DFT results

Formula & Space group & System & Theory & Remark & Result \\
\hline
TiWNi₂Zn₂ intermetallic & P3̄m1 & - & SevenNet-0 (machine-learned potential) & - & formation energy -0.1 eV/atom \\
scandium cadmium aluminum oxide ScCd₃AlO₆ & R3m & at 8 GPa & r2SCANh & - & volume 13 Å³/atom \\
NbFe₂Ni intermetallic & P4/mmm & at 2.5 GPa & r2SCAN meta-GGA & - & density of states within about 0.2 eV of the Fermi level 0.492 states/eV per atom; mean Fermi velocity 3.796 10⁵ m/s; spin polarisation near the Fermi level -90.41 %; largest spin moment on one atom 2.068 μB \\
Al₂AsSb & P3m1 & - & GGA-PBEsol & - & elastic constant C13 30.79 GPa; elastic constant C33 127.2 GPa; elastic constant C44 25.98 GPa; Poisson's ratio (Hill average) 0.275; Vickers hardness (empirical estimate) 4.876 GPa; longitudinal speed of sound in a polycrystal 5.087 km/s \\
calcium tin bromide CaSnBr₄ & C2/m & - & DFT-LDA & - & volume 31 Å³/atom \\
GeTiO₄ & Cmmm & - & r2SCAN+rVV10 & - & volume 10 Å³/atom \\
RbAuC2 & P4/mmm & - & vdW-DF-cx & - & volume 26 Å³/atom \\
Al₃Cu₂Ni intermetallic & Imma & - & GGA-PBEsol & - & volume 14 Å³/atom \\
LiAlI4 & I-4 & - & r2SCAN meta-GGA & without LO-TO splitting & highest zone-center phonon frequency 335 cm-1 \\
manganese iron cobalt silicide Mn₂FeCo₃Si₆ & C2/m & - & PET-OMat-S (machine-learned potential) & - & shear modulus (Hill average) 97.85 GPa; Young's modulus (Hill average) 256.3 GPa; highest zone-centre vibration of the computed cell 390.2 cm⁻¹; energy of mixing from MnCoSi2 and FeCoSi2 in the P4/mmm structure -9.242 meV/atom; Poisson's ratio (Hill average) 0.310; longitudinal speed of sound in a polycrystal 7.323 km/s \\
La₂Ge₂Se & R3̄m & at 6 GPa & r2SCAN meta-GGA & - & lattice constant a 4.250 Å; lattice constant c 23.16 Å; density 6.904 g/cm³; mean distance to the nearest neighbour 2.819 Å; shortest distance from Se to its first shell of neighbours 3.052 Å; longest distance from Se to its first shell of neighbours 3.052 Å \\
Rb2PdSe2 & Immm & - & GGA-PBEsol & doubtful & static dielectric constant 10 \\
strontium arsenide SrAs₃ & C2/m & - & rev-vdW-DF2 & - & calculated band gap 0.3 eV \\
Zn4SeTe3 & P4/mmm & - & r2SCAN meta-GGA & - & lowest optical phonon at the zone centre (negative if imaginary) -84.59 cm⁻¹ \\
CrRh4 & I4/m & -0.5% uniaxial strain along [100] & MGGAC & - & density of states within about 0.2 eV of the Fermi level 0.948 states/eV per atom; spin polarisation near the Fermi level 24.50 %; largest spin moment on one atom 3.055 μB \\
TiMnPb intermetallic & P6₃/mmc & - & r2SCAN+rVV10 & doubtful & density of states within about 0.2 eV of the Fermi level 0.540 states/eV per atom; spin polarisation near the Fermi level -21.74 %; largest spin moment on one atom 3.844 μB \\
WNi₃ intermetallic & Pm3̄n & - & r2SCAN meta-GGA & - & density of states within about 0.2 eV of the Fermi level 0.234 states/eV per atom \\
AlInPSb & R3m & - & GGA-PBEsol & - & formation energy -0.1 eV/atom \\
HfNbCGa & P6₃mc & - & r2SCAN meta-GGA & - & phonon-limited resistivity at 300 K 24 μΩ cm \\
BiCaAsO₆ & P312 & - & r2SCAN+D3(BJ) & - & static dielectric constant 11 \\
AuCuAl & P3m1 & - & HSE06 hybrid DFT & - & calculated band gap 0.0 eV \\
ScPtCu intermetallic & I4mm & - & r2SCAN meta-GGA & - & formation energy -0.8 eV/atom \\
BiLaO₂Te & I4mm & - & GGA-PBEsol & - & mean electron effective mass 0.17 m_e \\
Sc₄AsS₄ & I4/m & - & GGA-PBEsol & - & volume 19 Å³/atom \\
InMg₂SbO₆ & R3 & - & GGA-PBEsol & - & volume 11 Å³/atom \\
Pt₃CuAl₂ intermetallic & P3m1 & - & r2SCAN meta-GGA & - & formation energy -0.3 eV/atom \\
cobalt palladium silicide CoPd₃Si₈ & Pm3̄m & - & GGA-PBEsol & - & lowest optical phonon at the zone centre (negative if imaginary) 103.0 cm⁻¹ \\
Ta3NbTe8 & R-3m & - & r2SCAN+D3(BJ) & without LO-TO splitting & highest zone-center phonon frequency 245 cm-1 \\
HgCd₃Sb₄AsP₃ & Cm & - & HSE06 hybrid DFT & - & formation energy 0.2 eV/atom \\
WC-type NbN & P-6m2 & at 5 GPa & HSE06 hybrid DFT & - & density of states within about 0.2 eV of the Fermi level 0.026 states/eV per atom \\
cesium potassium lithium selenide CsKLi₂Se₂ & P4mm & - & r2SCAN meta-GGA & - & calculated band gap 2.8 eV \\
Pb₅SnSiC & I4̄ & - & HSE06 hybrid DFT & doubtful: the cell and its end members may not have kept one structure & energy of mixing from SnPb5Si2 and SnPb5C2 in the I-4 structure 10.23 meV/atom \\